Simulation summary

Compound  Symmetry  Case  Method  Remark  Result
Ta₄CoNi  No. 67  m/n superlattice, m = 1, n = 1  GGA-PBEsol  doubtful: two programs disagree under PBEsol  index of refraction at 589 nm 3.546; absorption index k at 589 nm 3.926; absorption index k at 193 nm 2.631
ordered Ba₀.₅Sr₀.₅At₂  No. 164  m/n superlattice, m = 1, n = 1  r²SCAN+rVV10  doubtful: it includes the strain energy of another functional's geometry  heat of formation -1.95 eV/atom
Cr₂Mn₃In  No. 123  -  MACE-MPA-0 (machine-learned potential)  -  cell volume per atom 13.4 A^3/atom
Hf₃Ti₃Te₄Se₂  No. 155  m/n superlattice, m = 1, n = 1  PET-MAD-S 1.6 (machine-learned potential)  -  G_VRH 65.10 GPa; polycrystalline Young's modulus (Hill) 161.5 GPa; C11 151.9 GPa; C12 62.61 GPa; C13 74.15 GPa; C33 228.0 GPa
TiNb  No. 59  -  MACE-MPA-0 (machine-learned potential)  -  heat of formation 0.04 eV/atom
HfZrIr₃Ni₃  No. 47  m/n superlattice, m = 2, n = 2  r²SCAN  -  theoretical bandgap 0.00 eV
CaCe₃Se₂S₂  No. 65  m/n superlattice, m = 1, n = 1  PET-OMat-S (machine-learned potential)  -  heat of formation -1.91 eV/atom
FeCoNi₂  No. 123  -  TPSS  -  net magnetization 1.39 μ_B/atom